DFT results

1. trigonal InAg2CsSb2 (P-3m1, trigonal): r2SCAN+rVV10 ΔHf -0.14 eV/atom